Simulation summary

Q: What does HSE06 on r²SCAN geometries give for an O atom (bonded to 3 In; 3.39 Å from the defect) at an O vacancy holding one H (charge -1; as H on metal; the missing O was bonded to 1 In, 1 Ga and 2 Zn; nearest metals Zn at 1.9 Å, Zn at 1.9 Å, In at 2.5 Å, Ga at 2.9 Å and In at 3.4 Å) in amorphous 1:1:2 indium-gallium-zinc oxide (remark: such values missed their lab check; a learned potential made the glass; it may ionize in a larger cell; metals trap two of the electrons, and in HSE06 such forms are almost never as stable as charge +1; includes a lasting rearrangement of the glass)?
A: The ¹⁷O C_Q is 4.18 MHz.

Task: estimate the a collision-limit estimate on CCSD(T)//PBE0-D3(BJ) result for the gas-phase reaction Ta(CF3)F4 → TaF4 + CF3 (remark: not checked against measurements).
Answer: log10 of the upper limit to the high-pressure-limit rate constant (s⁻¹) at 200 °C -9.6, log10 of the upper limit to the high-pressure-limit rate constant (s⁻¹) at 300 °C -4.6 and log10 of the upper limit to the high-pressure-limit rate constant (s⁻¹) at 400 °C -1.2

Q: What does HSE06 on r²SCAN geometries give for an O atom (bonded to 1 In, 1 Ga and 1 Zn at 1.84 to 2.13 Å) (the lower in coupling of 2 such) in amorphous InGaZnO4 quenched at 270 K/ps (defect-free, quenched sample 5) (remark: such values missed their lab check; a learned potential made the glass)?
A: The ¹⁷O C_Q is 5.16 MHz.

Task: estimate the r²SCAN+rVV10 + harmonic transition-state theory on rescaled r²SCAN geometries and vibrations result for B diffusing interstitially in tantalum monocarbide (No. 225) (under 1 bar each of B2H6 and H2, as if the solution stayed dilute and no compound formed) (remark: not checked against measurements).
Answer: log₁₀ of the permeability Φ (atoms m⁻¹ s⁻¹) at 100 °C -42.1, log₁₀ of the permeability Φ (atoms m⁻¹ s⁻¹) at 400 °C -11.0 and log₁₀ of the permeability Φ (atoms m⁻¹ s⁻¹) at 800 °C 3.5

Task: estimate the r²SCAN ΔSCF result for the H interstitial next to Zn at the Ga position in beta-gallium(III) oxide (charge 0, on the Ga site with 4 O at 1.84 to 1.87 Å, atom: O with 2 Ga at 1.81 to 1.88 Å and 1 Zn at 1.91 Å, 1.9 Å from the defect) (remark: such values missed their lab check).
Answer: O 1s XPS chemical shift vs. the equivalent site in the defect-free crystal -0.68 eV, O 1s core-level shift with respect to the site-averaged pristine bulk value -0.56 eV, initial-state contribution to the O 1s core-level shift relative to the same site in the perfect crystal -0.66 eV and final-state term of the O 1s CLS (referenced to the equivalent site in the defect-free bulk) -0.02 eV

Task: estimate the RPBE on rescaled r²SCAN geometries result for sulfur trapped by the silicon vacancy in nickel monosilicide (No. 62) (S next to 6 Ni and 2 Si, including the vacancy's formation, S taken from S2 gas, removed Si referred to the pure element) (remark: not checked against measurements).
Answer: energy of solution ΔE_sol (ZPE not included) 0.79 eV and solution energy E_sol with r²SCAN ZPE 0.82 eV

Q: What does r²SCAN on HSE06 geometries give for Zn on Si's site next to interstitial Fe in diamond cubic Si (Fd-3m) (charge -1, spin 3/2, about C3v symmetry, nucleus: Si with 4 Si at 2.34 to 2.39 Å and 1 Fe at 2.46 Å, 2.46 Å from the atom with the most spin, mean of 3 alike) (remark: the isotropic part lacks core polarization)?
A: The ²⁹Si isotropic hf coupling (A_xx + A_yy + A_zz)/3 is -5.05 MHz and the axial component b of the ²⁹Si hyperfine tensor (A∥ = a + 2b) is 1.58 MHz.

Q: What does rev-vdW-DF2 give for the band of the O-H stretch of weakly hydrogen-bonded OH bonded to Si (2 modes per cell) at the reacting site before the step O-H* + HfCl4 → O-HfCl3* + HCl on Q³ α-cristobalite SiO2(101) surface (4.9 SiOH nm⁻²) (1.6 nm² cell)?
A: The mean bond length ⟨r⟩ of the stretching bonds is 0.981 Å.

Q: What does rev-vdW-DF2//r²SCAN+rVV10 give for the reaction SiMe2(NMe2)2 → C6H17N2Si* + H* (by C-H scission; SiMe2(NMe2)2 = bis(dimethylamino)dimethylsilane) on bare Ru(0001) (1.01 nm² cell) (remark: r2SCAN+rVV10 missed its lab check on barriers)?
A: The surface reaction barrier starting from the adsorbed state is 0.26 eV and the E_TS − E(separated reactants) is -1.37 eV.

Q: What does r²SCAN+rVV10 give for a freestanding HfO2 membrane with (011) faces and 8 cation layers, derived from the polar oIII polymorph (Pca2_1) (polar axis c, with 2 × (OH⁻ added on the positive face and H⁺ added on the negative face) per 37 Å² cell) (remark: not checked against measurements; it may have no barrier to the lower form; only metastable)?
A: The mean Bader charge of the cations in cation layer 7 from the face the polarization points toward is 2.65 e and the mean Bader charge of the cations in cation layer 8 from the face the polarization points toward is 2.60 e.

Q: What does rev-vdW-DF2 give for TaF5/Al3Ta(110) (Al-terminated)?
A: The zero-point energy change on adsorption (ΔZPE) is 0.02 eV, the q_Bader(ads) is -2.31 e, the work function shift on adsorption at 1 adsorbate per 1.4 nm² is 0.30 eV and the upper end of the adsorbate's harmonic vibrational spectrum is 581 cm⁻¹.

Q: What does r²SCAN + defect scattering theory give for the H interstitial in tungsten (No. 229)?
A: The residual resistivity per atomic percent in the dilute limit is 0.569 μΩ cm per at.%.

Q: What does HSE06 on r²SCAN+rVV10 geometries give for 2H-WS2 (P63/mmc) with P on 2.08% of the S sites (7.7×10²⁰ cm⁻³) (bulk layered crystal, periodic array of neutral dopants, at the undoped r2SCAN+rVV10 lattice, no spin-orbit coupling) (remark: this method missed its lab check)?
A: The Drude effective mass for an equal density of holes in the rigid bands of the undoped host is 0.740 m0 and the bare plasma frequency ω_p of the pristine host under rigid-band p-type doping to the same carrier density is 1.19 eV.

Task: estimate the PBEsol ΔSCF on r²SCAN+rVV10 geometries result for an I atom (bonded to 3 Cu of the surface) of adsorbed atomic I on pristine Cu(111) (coverage 1.14 per nm²) (remark: not checked against measurements).
Answer: chemical shift of the iodine 3d5/2 binding energy relative to iodine bonded to hydrogen in HI vapour, corrected by adding the work function of the adsorbate-free surface -3.19 eV

Task: estimate the a mean-field microkinetic model on r²SCAN+rVV10//rev-vdW-DF2 (worse than guessing on published processes) result for thermally activated ALD of MoSi2 on the silicon-terminated (10-11) plane of its hexagonal form, dosing MoF6 and then SiH4 (doses: 10 Pa for 2 s then 100 Pa for 10 s, with 5 s purges) (remark: this model missed its lab check; some by-products' volatility is assumed; saturation is unsure, as dense layers rebuild the surface; self-limited growth; the amount may depend on the film's assumed reach; the outcome rests on a by-product's vapour pressure, which is very unsure).
Answer: net Mo atom uptake per ALD cycle at 200 °C 5.0 atoms/nm² and net Si atom uptake per ALD cycle at 200 °C 10 atoms/nm²

Task: estimate the r²SCAN+rVV10 result for Ti in place of Hf at the 180° domain wall on (100) in polar orthorhombic (Pca21) Hf0.5Zr0.5O2 (with the tetragonal pattern reversed and the polar layers in register, cations ordered in planes that alternate along c, charge 0, defect at (0, 0, 0) of the non-polar parent's cell, one defect per 51 Å² of wall).
Answer: shortest bond length of Ti at its most favourable position at the domain wall 1.84 Å, net Bader charge of Ti at its preferred position at the wall 2.34 e, distance from Ti to its nearest bonded neighbor in the preferred domain 1.85 Å and net atomic charge of Ti from Bader analysis, preferred domain 2.35 e